First-principles data

monoclinic Al4Ga4AsSb7 (space group Cm), Mg incorporated on the Al sublattice (site 4 of 4), 1-in-12 replacement by optB88-vdW (remark: doubtful: it includes the strain energy of another functional's geometry) => substitution energy 0.32 eV
rock salt ScN, Ge incorporated on the Sc sublattice, 1-in-27 replacement by MACE-MPA-0 (machine-learned potential) => substitution energy 5.16 eV
tetragonal Ti4LaBa3O12 (space group P4/mmm), Cs incorporated on the Ba sublattice (site 2 of 3), 1-in-6 replacement by r2SCAN+rVV10 => substitution energy 3.57 eV
orthorhombic Au2ScMgSi2 (space group Amm2), Al incorporated on the Si sublattice, 1-in-8 replacement by GGA-PBEsol => substitution energy 0.31 eV
orthorhombic Mg5Sb (space group Cmmm), Sn incorporated on the Mg sublattice (site 2 of 3), 1-in-30 replacement by rMS-RPBEl (remark: doubtful: it includes the strain energy of another functional's geometry) => substitution energy -0.27 eV
tetragonal CdBeSi2As4 (space group I-4), Au incorporated on the Cd sublattice, 1-in-4 replacement by HSE (remark: doubtful: it includes the strain energy of another functional's geometry) => substitution energy 1.05 eV
cubic UCs2Br6 (space group Fm-3m), Ta incorporated on the U sublattice, 1-in-4 replacement by HSE (remark: doubtful: it includes the strain energy of another functional's geometry) => substitution energy 0.11 eV
hexagonal La4NS3Cl3 (space group P6_3mc), Ge incorporated on the N sublattice, 1-in-4 replacement by HSE (remark: doubtful: it includes the strain energy of another functional's geometry) => substitution energy 6.45 eV
hexagonal V2Nb3N5 (space group P-6m2), O incorporated on the N sublattice (next to 3 Nb and 3 V), 1-in-20 replacement by HSE => substitution energy -1.34 eV
ZrIr5P (space group P4/mmm), Na substituting for Zr, 1 in 4 by r2SCAN+SOC => substitution energy 5.68 eV
orthorhombic Zn3Sr4Si (space group Pmm2), Ga incorporated on the Zn sublattice (site 1 of 3), 1-in-12 replacement by SCAN+rVV10 (remark: doubtful: it includes the strain energy of another functional's geometry) => substitution energy -0.49 eV
tetragonal HgCdS2 (space group I-42d), In incorporated on the Cd sublattice, 1-in-8 replacement by GGA-PBEsol => substitution energy 0.36 eV
ScRu2Ga2 (space group P4/mbm), Cd substituting for Ga, 1 in 12 by MACE-MPA-0 (machine-learned potential) => substitution energy 1.52 eV
trigonal In3Y9O2 (space group P-3m1), Pb incorporated on the In sublattice (site 1 of 2), 1-in-6 replacement by HSE => substitution energy 0.18 eV
monoclinic Al3Ga3ScN7 (space group Cm), Zn incorporated on the Al sublattice (site 2 of 3), 1-in-9 replacement by GGA-PBEsol => substitution energy 4.34 eV
tetragonal Nb4O5 (space group P4_2/nmc), As incorporated on the O sublattice (site 2 of 2), 1-in-20 replacement by GGA-PBEsol => substitution energy 6.95 eV